Calculated properties

Q: What does DFT (r2SCAN) give for Ba substituting for La (Ba_La) in LaPd₂Au in Pmma, No. 51 (1 in 8)?
A: The mean density of states in a window of roughly ±0.4 eV centred on EF is 0.346 states/eV per atom.

Task: estimate the DFT (r2SCAN) result for a neutral La vacancy defect (v_La) in Mg₃La₃Ir₂Au in P31m, No. 157 (27-atom cell, from the pure elements) (remark: doubtful: it includes the strain energy of another functional's geometry).
Answer: defect formation enthalpy ΔHf 2.95 eV

Experiment gives In2O3 (cubic, Ia-3) a band gap of 2.8 eV.
Task: estimate the HSE06@PBE result for In2O3 in C2/m.
Answer: theoretical minimum direct band gap 2.479 eV

Q: What does MACE-MPA-0 (machine-learned potential) give for Ni₂Cu₃Ag₃Al₂ in Pm, No. 6?
A: The compression modulus is 107 GPa.